DFT results

compound & symmetry & system & method & remark & electron affinity [eV] & measured \\
\hline
tin(IV) oxide (SnO2) & P-3m1 & isolated sheet, 3L & rev-vdW-DF2 & - & 6.4 & SnO2 (P42/mnm): electron affinity = 4.8 eV \\
ZrSn3Se8 & P2/m & sheet, 1 layer & r2SCAN+D3(BJ) & - & 5.8 & - \\
SrV3O8(100) surface & C2/m & 8.6 Å thick & SOGGA & - & 4.9 & - \\
Hf2Sn2PtSe10 & Cm & sheet, 1 layer & rVV10 & - & 5.1 & - \\
ZrTiI4 & - & neutral Ti-on-Zr antisite in a sheet, 36-atom cell & HISS & doubtful & 4.1 & - \\
BeZn4S5(11-20) surface & R3m & 7.4 Å thick & PBEsol & - & 3.4 & - \\
K2PdS2(100) surface & Pbam & 10.2 Å thick & EV93 & - & 3.0 & - \\
CoC4N2H4Cl2 & - & neutral carbon vacancy defect (VC) in a sheet, 26 atoms/cell & r2SCAN & doubtful & 4.5 & - \\
RhTeCl & C2/m & isolated sheet, 1 monolayer & optB88-vdW & - & 4.4 & - \\
CsRbZn2P2 & P-3m1 & (11-20) surface, 8.1 Å film & r2SCAN & - & 1.7 & - \\
AcOH(10-10) surface & R-3m & 7.2 Å thick & BEEF-vdW & - & 2.6 & - \\
HgZn3S3Se & R3m & (11-20) surface, 7.8 Å film & HSE06 & - & 3.8 & - \\
K3OBr(100) surface & P4/mbm & 7.3 Å thick & r2SCAN+D3(BJ)-ATM & - & 0.7 & - \\
HoOH(110) surface & F-43m & 9.2 Å thick & PBEsol & - & 3.5 & - \\
CoSnF6 & R-3 & (10-10) surface, 6.0 Å film & WC & - & 6.4 & - \\
BaMgS2 & - & (001) thin film, roughly 9 angstroms thick, using the ordered phase's crystallographic axes, outermost barium atoms replaced by strontium & HISS & - & 1.7 & - \\
copper sesquioxide (Cu2O3) & Fdd2 & (010) surface plane, 14.9 Å thick & r2SCAN & - & 6.8 & - \\
Cd5S2Se3 & I-4m2 & (100) surface, 8.5 Å film & r2SCAN & - & 4.2 & - \\
Na2Li2PbSb2 & R-3m & (0001) surface, 8.4 Å film & r2SCAN & - & 1.7 & - \\
Sb2S3 & - & sheet & r2SCAN+D4 & - & 4.1 & - \\
InGa2Al3P6(100) surface & C2 & 11.7 Å thick & HSE06 & - & 4.2 & - \\
antifluorite dirubidium oxide(110) surface & - & 14.2 Å thick & HSE06 & - & 1.0 & - \\
YScN2(10-10) surface & R-3m & 3.8 Å thick & r2SCAN+SOC & - & 1.7 & - \\
HgZn4STe4(11-20) surface & R3m & 8.5 Å thick & LDA & - & 3.9 & - \\